{"compound": "Ge₂Bi₂Te₅", "space_group": "#8", "method": "r²SCAN", "calculated VBM–CBM gap [eV]": 0.26}
{"compound": "Tl2CrFCl3", "space_group": "Immm", "method": "PBEsol+DMFT", "max. long-lived d moment (PM state) [μB]": 3.921, "largest instantaneous d-shell magnetic moment [μB]": 3.959}
{"compound": "CaGa₄O₇", "space_group": "#15", "system": "+1% uniaxial strain along [010]", "method": "r²SCAN", "remark": "doubtful", "harmonic average of the effective mass of holes over crystal directions [mₑ]": 1.818}
{"compound": "Pu₂InSi", "space_group": "#123", "method": "HSE06", "remark": "not the ground state; doubtful: it relaxed to a cell whose proportions differ from the given one's by over 8%", "N(E) within ~0.4 eV of EF [states/eV per atom]": 0.533, "max. atomic spin moment ms [μB]": 5.173}